Calculated properties

We ran r2SCAN on CuBC4N4 in P-43m (-2.4% biaxial strain in the (001) plane) and found that its calculated minimum direct band gap is 3.550 eV. We ran HSE06 on PdAl in #166 and found that its cell volume per atom is 14.2 Å³/atom. When ordered Mg₀.₄Cd₀.₆S in #166 (biaxially strained by +2% in the (101̄0) plane) is calculated with SCAN0, the calculated bandgap is 2.86 eV. When CdAt₃ in #5 is calculated with LDA, the E_form is -0.48 eV/atom. We ran OFR2 on La₂Rh₃Ge in #166 (lattice parameters set to Y₂Rh₃Ge values) and found that its DOS within ~0.2 eV of E_F is 0.488 states/eV per atom. When TiAl₂Si₂ in #164 (lattice parameters set to ScAl₂Si₂ values) is calculated with LDA, the DOS within ~0.2 eV of E_F is 0.464 states/eV per atom. When L12 Pt3Cu in Pm-3m is calculated with EAM (force field), the highest Γ-point phonon frequency of the simulation cell is 203.2 1/cm. We ran PBEsol+D3(BJ) on Cs₂AgAlCl₆ in #225 and found that its mean clamped-ion dielectric constant is 3.451, its long-wavelength refractive index n_∞ averaged over polarisation directions is 1.858 and its extraordinary minus ordinary refractive index is 0.000.